Calculated properties

a SnS2(0001) [P-3m1]/Hf2N2S(0001) [P-3m1] stack was studied in r2SCAN+rVV10, where its W_sep equals 0.562 J/m², its d_min (film–substrate) equals 2.88 Å and its interface dipole barrier equals -0.657 eV.

Within r2SCAN+rVV10, Fm-3m Cu(110) on I-43m Pd16S7(110) is found to have a W_sep of 3.16 J/m², a d_min (film–substrate) of 2.21 Å and a contact potential difference (CPD) of -0.432 eV.

Within r2SCAN+rVV10, a CdCl2(0001) [R-3m]/SnO2(100) [P4_2/mnm] stack is found to have a W_sep of 0.237 J/m², a d_min (film–substrate) of 3.09 Å and an interface dipole barrier of -0.306 eV.

Within r2SCAN+rVV10, a LaGaO3(100) [Pnma]/BaTiO3(11-20) [R3m] stack is found to have a W_sep of 2.92 J/m², a d_min (film–substrate) of 2.00 Å and an interface dipole barrier of 0.249 eV.